Computed values

At the DFT (r2SCAN) level, Pb<sub>3</sub>S<sub>2</sub>I<sub>2</sub> (C2/m, monoclinic) shows a formation energy of -0.8 eV per atom.
At the DFT (PBEsol) level, La<sub>3</sub>Y<sub>2</sub> (R-3m, rhombohedral) shows a formation energy of 0.0 eV per atom.